Calculated properties

vdW-DF-cx predicts that ordered KCl0.5Br0.5 [R-3m, #166] (+3% uniaxial deformation along [11-20], cell otherwise fixed) has a lowest ω_opt(Γ) (< 0 if imaginary) of 80.63 cm⁻¹. DFT (PBEsol) predicts that hexagonal Na3Bi [P6_3/mmc, #194] has a lowest ω_opt(Γ) (< 0 if imaginary) of 34.21 cm⁻¹. SevenNet-l3i5 (machine-learned potential) predicts that Cu5Co3 [P-6m2, #187] has a lowest ω_opt(Γ) (< 0 if imaginary) of -85.83 cm⁻¹. As measured, SiO2 (phase not stated) has an electronic permittivity of 2.37 and a size of the birefringence of 0.009. As measured, SiO2 (quartz, P3121) has a refractive index of 1.553 (at 589.3 nm, 293 K). DFT (PBE) gives beta-cristobalite SiO2 [I-42d, #122] a lowest ω_opt(Γ) (< 0 if imaginary) of 123.5 cm⁻¹, a one-third of the trace of the high-frequency dielectric tensor of 2.199, a polarization-averaged long-wavelength refractive index of 1.483 and a birefringence n∥ − n⊥ relative to the optic axis of 0.003. DFT-LDA gives RbHgBr3 [Pm-3m, #221] a lowest ω_opt(Γ) (< 0 if imaginary) of 21.91 cm⁻¹. PET-OMat-S (machine-learned potential) gives RuSe2 [Pnnm, #58] a lowest ω_opt(Γ) (< 0 if imaginary) of 125.6 cm⁻¹. SevenNet-l3i5 (machine-learned potential) predicts that L10 NiFe [P4/mmm] (at 10 GPa) has a lowest ω_opt(Γ) (< 0 if imaginary) of 211.2 cm⁻¹. DFT (PBE) predicts that HfSi2 [Fddd] has a lowest ω_opt(Γ) (< 0 if imaginary) of 124.7 cm⁻¹. optB88-vdW predicts that alpha-SrSi2 has a lowest ω_opt(Γ) (< 0 if imaginary) of 54.42 cm⁻¹. PET-OMAD-S (machine-learned potential) gives AlVO4 [I-4m2, #119] a lowest ω_opt(Γ) (< 0 if imaginary) of -266.4 cm⁻¹. SevenNet-l3i5 (machine-learned potential) predicts that Zr2Ta2WRe [C2/m, #12] has a lowest ω_opt(Γ) (< 0 if imaginary) of 71.29 cm⁻¹. SevenNet-l3i5 (machine-learned potential) gives ScTiGa2O6 [R3, #146] a lowest ω_opt(Γ) (< 0 if imaginary) of 128.0 cm⁻¹. PET-MAD-S 1.6 (machine-learned potential) predicts that KGaF4 [I-4m2, #119] has a lowest ω_opt(Γ) (< 0 if imaginary) of -37.40 cm⁻¹. rev-vdW-DF2 gives ordered GaTe0.5Se0.5 [R3m, #160] (biaxially strained by -3.6% in the (0001) plane) a lowest ω_opt(Γ) (< 0 if imaginary) of 50.15 cm⁻¹. r2SCAN meta-GGA predicts that ThOs2Si2 [I4/mmm, #139] (+1.5% uniaxial strain parallel to [001]) has a lowest ω_opt(Γ) (< 0 if imaginary) of 94.81 cm⁻¹. DFT (PBEsol) gives an ultrathin sheet of GeS a lowest ω_opt(Γ) (< 0 if imaginary) of 81.28 cm⁻¹.